Computed values

freestanding (001)-oriented HfO2 thin film 6 cation layers thick, cut from the ferroelectric orthorhombic Pca2_1 phase, polar axis c, in-plane lattice relaxed, with areas as cut, with 1 × (OH⁻ added on the positive face and H⁺ added on the negative face) per 26 Å² cell
functional: one-shot HSE06 on r2SCAN+rVV10 orbitals and geometries
remark: this method missed its lab check; sensitive to the arrangement of H; the k-mesh can miss a band edge
ionization energy from the bulk VBM at the positive polar surface: 7.63 eV
ionization energy (IE) from the bulk VBM at the face with negative polarization charge: 7.50 eV

a free-standing (001) film of 6 cation layers cut from monoclinic (P21/c) ZrO2, at -1.5% biaxial strain, bare
functional: r2SCAN+rVV10
remark: not checked against measurements; the k-mesh can miss a band edge
mean ionization potential (IP) of the top and bottom surfaces: 7.49 eV
depth of the conduction band minimum below the vacuum level, averaged over both faces: 3.47 eV
calculated energy band gap (counting any surface states): 4.0 eV

isolated slab with 8 metal-atom layers built from bulk P42/nmc Hf0.5Zr0.5O2 in the (101) orientation, Miller indices referred to a 3.6 × 3.6 × 5.2 Å cell, alternating Hf and Zr planes, clean surface
functional: one-shot HSE06 on r2SCAN+rVV10 orbitals and geometries
remark: this method missed its lab check; the k-mesh can miss a band edge
ionisation potential from the bulk valence band maximum averaged over the two faces: 8.32 eV